First-principles data

Crystal; Space group; Case; Method; Result; experimental value
ordered MgSe0.4Te0.6; #119; -; DFT-PBEsol; "lowest zone-center optical phonon frequency (negative if imaginary) 37.80 cm⁻¹; average high-frequency dielectric constant 5.362; directionally averaged long-wavelength refractive index 2.316; optical anisotropy Δn (ne − no) 0.004"; -
MgMoN2; P63/mmc; +4.5% shear strain between [0001] and [11-20]; DFT-PBEsol; "lowest zone-center optical phonon frequency (negative if imaginary) 118.7 cm⁻¹; average high-frequency dielectric constant 11.50; directionally averaged long-wavelength refractive index 3.391"; -
Al4N3P; #215; at 12 GPa; DFT-r2SCAN; "lowest zone-center optical phonon frequency (negative if imaginary) 253.9 cm⁻¹; direction-averaged lattice contribution to the thermal conductivity at 300 K 101.3 W/(m·K); directionally averaged lattice thermal conductivity at 300 K without isotope scattering 101.3 W/(m·K)"; -
PdLaSi; #109; -; DFT-r2SCAN; lowest zone-center optical phonon frequency (negative if imaginary) 73.75 cm⁻¹; -
TlKO2; #166; -; DFT-PBEsol; lowest zone-center optical phonon frequency (negative if imaginary) 103.5 cm⁻¹; -
B2PAs; #115; at 16 GPa; DFT-PBEsol; "lowest zone-center optical phonon frequency (negative if imaginary) 239.8 cm⁻¹; direction-averaged lattice contribution to the thermal conductivity at 300 K 585.3 W/(m·K); κL perpendicular to c at 300 K 641.0 W/(m·K); c-axis lattice thermal conductivity at 300 K 473.8 W/(m·K); directionally averaged lattice thermal conductivity at 300 K without isotope scattering 651.1 W/(m·K)"; -
Ti2ZnSn; I-4m2; -; DFT-HSE06; lowest zone-center optical phonon frequency (negative if imaginary) 120.1 cm⁻¹; -
Au4PdSc; #12; -; PET-OMAD-S (machine-learned potential); lowest zone-center optical phonon frequency (negative if imaginary) 66.55 cm⁻¹; -
Al2ZnAgY; #107; -; MACE-MPA-0 (machine-learned potential); lowest zone-center optical phonon frequency (negative if imaginary) 86.53 cm⁻¹; -
ZnCuMg; #6; -; DFT-PBEsol; lowest zone-center optical phonon frequency (negative if imaginary) 37.33 cm⁻¹; -
IrNbSi; #216; -; DFT (LDA); lowest zone-center optical phonon frequency (negative if imaginary) 239.4 cm⁻¹; -
Sn2CaSe3; #71; +0.75% shear strain between [001] and [010]; PET-OMat-S+D3(BJ) (machine-learned potential); lowest zone-center optical phonon frequency (negative if imaginary) 48.16 cm⁻¹; -
Hg2Te2Se3S; Cm; +1.5% biaxial strain in the (001) plane, other dimensions held; rVV10; lowest zone-center optical phonon frequency (negative if imaginary) -48.97 cm⁻¹; -
Ga3BN3As; #156; -; MACE-MPA-0 (machine-learned potential); lowest zone-center optical phonon frequency (negative if imaginary) 80.35 cm⁻¹; -
α-WO3; #129; -; vdW-DF3-opt1; lowest zone-center optical phonon frequency (negative if imaginary) -158.7 cm⁻¹; -
Li2Al2SSe3; C2; -; PET-OMAD-S+D3(BJ) (machine-learned potential); lowest zone-center optical phonon frequency (negative if imaginary) 73.18 cm⁻¹; -
SnGeSi; #164; +3.6% shear strain between [11-20] and [1-100]; DFT-PBEsol; lowest zone-center optical phonon frequency (negative if imaginary) 38.69 cm⁻¹; -
AuNiTi2; #99; -; DFT-HSE06; lowest zone-center optical phonon frequency (negative if imaginary) 128.7 cm⁻¹; -
ordered MoAs0.5P0.5; #31; -; PET-MAD-S 1.6 (machine-learned potential); lowest zone-center optical phonon frequency (negative if imaginary) 143.6 cm⁻¹; -
ordered Ta0.5Nb1.5Au; #38; on the lattice of TaMo3Au2; PET-OMAD-S (machine-learned potential); lowest zone-center optical phonon frequency (negative if imaginary) 48.40 cm⁻¹; -
Mg4Hg2S3Se3; #156; -; DFT-PBEsol; lowest zone-center optical phonon frequency (negative if imaginary) 19.05 cm⁻¹; -
GaCl; #12; +1.2% shear strain between [100] and [010]; r2SCAN+D3(BJ); lowest zone-center optical phonon frequency (negative if imaginary) 61.14 cm⁻¹; -
MgCaSe2; #160; -; PET-MAD-S 1.6 (machine-learned potential); "lowest zone-center optical phonon frequency (negative if imaginary) 105.1 cm⁻¹; direction-averaged lattice contribution to the thermal conductivity at 300 K 4.486 W/(m·K); κL perpendicular to c at 300 K 4.243 W/(m·K); c-axis lattice thermal conductivity at 300 K 4.970 W/(m·K); directionally averaged lattice thermal conductivity at 300 K without isotope scattering 4.624 W/(m·K)"; -
GaInPSb; #160; -; DFT-r2SCAN; lowest zone-center optical phonon frequency (negative if imaginary) 32.42 cm⁻¹; -
skippenite (Bi2Se2Te); -; at 1.5 GPa; r2SCAN+D3(BJ); "lowest zone-center optical phonon frequency (negative if imaginary) 45.26 cm⁻¹; direction-averaged lattice contribution to the thermal conductivity at 300 K 2.204 W/(m·K); κL perpendicular to c at 300 K 2.589 W/(m·K); c-axis lattice thermal conductivity at 300 K 1.436 W/(m·K); directionally averaged lattice thermal conductivity at 300 K without isotope scattering 2.217 W/(m·K)"; Bi2Se2Te (R-3m): thermal conductivity 1.45 W/(m K) (total, n-type), thermal conductivity 1.45 W/(m K) (n-type, conductivity 8.3e4 S/m)
ZrTl2F6; #164; -; DFT-r2SCAN; "lowest zone-center optical phonon frequency (negative if imaginary) 33.28 cm⁻¹; average high-frequency dielectric constant 2.912; directionally averaged long-wavelength refractive index 1.706; optical anisotropy Δn (ne − no) -0.036"; -
AgPdSr2; #123; -; HISS; lowest zone-center optical phonon frequency (negative if imaginary) 56.84 cm⁻¹; -
PtSnTi2S8; #156; -; rVV10; lowest zone-center optical phonon frequency (negative if imaginary) 18.97 cm⁻¹; -
SiCN2; #31; +1% biaxial strain in the (001) plane; DFT-PBEsol; "lowest zone-center optical phonon frequency (negative if imaginary) 137.5 cm⁻¹; average high-frequency dielectric constant 5.671; directionally averaged long-wavelength refractive index 2.381"; -
L10 FePt; P4/mmm; +1% uniaxial strain along [100]; MEAM (force field); lowest zone-center optical phonon frequency (negative if imaginary) 174.4 cm⁻¹; -
TlMgO6I; #149; at 4 GPa; DFT-HSE06; lowest zone-center optical phonon frequency (negative if imaginary) 103.5 cm⁻¹; -
Al2PtIr2FeTi2; #115; -; DFT-r2SCAN; lowest zone-center optical phonon frequency (negative if imaginary) 97.38 cm⁻¹; -